Simulation summary

BeMg3Se2Te2 in Pmm2 by r2SCAN+D3(BJ) → volume 26.7 Å3/atom
Hf3Ru2Cu in P4/mmm by WC (remark: doubtful: it includes the strain energy of another functional's geometry) → heat of formation -0.56 eV per atom